Computed values

[r²SCAN+U] monoclinic Fe4GeO8 [C2/m, No. 12]: mean electron effective mass = 14.00 electron masses
[r²SCAN+rVV10] cubic NaCu3ZrTe4 [P-43m, No. 215]: mean electron effective mass = 1.10 electron masses
[r²SCAN+rVV10] monoclinic C17H14ClN3O4 [C2/c, No. 15]: mean electron effective mass = 6.20 electron masses
[r²SCAN] monoclinic Na3Sc2PuS6 [C2/m, No. 12]: mean electron effective mass = 28.00 electron masses
[r²SCAN+rVV10] tetragonal Tl2GeIBr3 [I4mm, No. 107]: mean electron effective mass = 0.24 electron masses
[r²SCAN+rVV10] C8H5NO5 [P21/c]: mean electron effective mass = 22.00 electron masses
[r²SCAN+rVV10] Rb2SnBr4 [Cmmm]: mean electron effective mass = 0.84 electron masses
[r²SCAN] monoclinic Na2PbRh2O6 [C2/m, No. 12]: mean electron effective mass = 0.75 electron masses
[r²SCAN+rVV10] rhombohedral SrCaAsBr [R3m, No. 160]: mean electron effective mass = 0.45 electron masses
[r²SCAN] orthorhombic zinc diphosphide [Pna2_1, No. 33]: mean electron effective mass = 0.56 electron masses
[r²SCAN+rVV10] C15H10O2 [P-1]: mean electron effective mass = 7.50 electron masses
[r²SCAN+U+rVV10] VOCl [Pmmn]: mean electron effective mass = 4.60 electron masses
[r²SCAN] monoclinic Ca5NpN5 [C2/m, No. 12]: mean electron effective mass = 5.60 electron masses
[r²SCAN] Ga4B6O15 [R3]: mean electron effective mass = 0.54 electron masses
[r²SCAN] cubic Na2LiAlH6 [Fm-3m, No. 225]: mean electron effective mass = 0.51 electron masses
[r²SCAN] orthorhombic Pr2NCl3 [Ibam, No. 72]: mean electron effective mass = 1.20 electron masses
[r²SCAN] LaCuSnS3 [P21/m]: mean electron effective mass = 0.98 electron masses
[r²SCAN+U] hexagonal PbCd2Ni6Te3O18 [P6_3/m, No. 176]: mean electron effective mass = 0.65 electron masses
[r²SCAN+rVV10] tetragonal RbBa4P3O [I4/mcm, No. 140]: mean electron effective mass = 1.10 electron masses
[r²SCAN] trigonal CsNaSeF6 [P312, No. 149]: mean electron effective mass = 2.10 electron masses
[r²SCAN+rVV10] monoclinic CsRbZnBr4 [P2_1/m, No. 11]: mean electron effective mass = 0.39 electron masses
[r²SCAN] NaLi2InCl6 [R3]: mean electron effective mass = 0.98 electron masses
[r²SCAN] monoclinic SrCaAg2F6 [P2_1/c, No. 14]: mean electron effective mass = 0.56 electron masses
[r²SCAN+rVV10] tetragonal Cs3Ge2Cl7 [I4/mmm, No. 139]: mean electron effective mass = 0.31 electron masses